Simulation summary

We ran HSE06 on a Si vacancy near the 4H-SiC/nitrided SiO2 interface, polar faces (0.6 Å into the 4H-SiC from interface 1, the Si face, (0001), of 4H-SiC against nitrided SiO2, at a site bonded to 3 C + 1 N) (remark: one site in one model; the defect moves or rebonds away from this site; this method missed its lab check; includes rebonding) and found that its optical transition level for charge +2 → +1 above E_V of 4H-SiC is 1.96 eV, its E_relax after vertical transition (+2 → +1) is 0.61 eV, its optical transition level for charge +1 → +2 above E_V of 4H-SiC is 0.46 eV, its E_relax after vertical transition (+1 → +2) is 0.89 eV and its configuration coordinate displacement ΔQ for the +2/+1 transition is 12.5 amu^½ Å.